Computed values

Pd15P2 (R-3) by r²SCAN -> ⟨V_Bader⟩(Pd) 15.5 Å³, ⟨V_Bader⟩(P) 10.6 Å³